Task: estimate the r²SCAN result for TiPd6Al (space group P4/mmm).
Answer: bulk modulus 189 GPa

Task: estimate the r2SCAN+rVV10 result for Rb4PdSbCl12 (space group P4/mmm).
Answer: net spin moment 0.04 μB/atom

Q: What does r²SCAN give for LaPdPb (space group P-62m)?
A: The DOS at EF is 0.31 per eV per atom.

Task: estimate the r2SCAN+rVV10 result for Cs3TlU2Se6 (space group C2/m).
Answer: E above hull 0.0 meV/atom, energy of cohesion 4.18 eV atom⁻¹, density ρ 6.20 g/cm³ and E_form (SOC) -1.431 eV atom⁻¹

Q: What does r²SCAN give for Sc3Pd2Ga4 (space group C2/m)?
A: The bulk modulus is 108 GPa.

Task: estimate the r²SCAN result for RbNaAlF6 (space group P312).
Answer: nearest-neighbour Al–F distance 1.80 angstrom, nearest-neighbour Na–F distance 2.28 angstrom and nearest-neighbour Rb–F distance 2.81 angstrom

Task: estimate the r²SCAN result for MgCu2Zn (space group P4/mmm).
Answer: plasma frequency ωp 8.66 eV, Fermi-surface rms average of vF 12.7 ×10⁵ m/s, bulk resistivity × electron mean free path 8.44 ×10⁻¹⁶ Ω m², lowest plasma frequency ωp 8.48 eV, plasma frequency along the direction where it is highest 8.75 eV and resistivity scaling figure of merit ρλ for the best axis 8.27 ×10⁻¹⁶ Ω m²

Task: estimate the r²SCAN result for Mg6Rh2Ir (space group P-3m1).
Answer: formation enthalpy -0.34 eV atom⁻¹

Q: What does r²SCAN give for Ca8Pt2Sn (space group C2/m)?
A: The ħω_p (intraband, unscreened) is 2.41 eV, the smallest eigenvalue of the unscreened plasma frequency tensor is 1.81 eV, the lowest plasmon energy ħω_pl is 10.19 eV, the localized surface plasmon resonance quality factor −ε1/ε2 at 633 nm is 0.29, the total solar absorptance of an opaque surface is 45 % and the daylight transmittance of a 10 nm film is 40 %.

Task: estimate the r2SCAN+U result for Rb3MnF7 (space group P4/mbm).
Answer: formation enthalpy -2.93 eV atom⁻¹

Task: estimate the HSE result for BaGdO3 (space group Imma).
Answer: calculated bandgap 0.00 eV

Q: What does r²SCAN give for Ta10Ga6B (space group P-31m)?
A: The ρ × λ (worst axis) is 34.9 ×10⁻¹⁶ Ω m².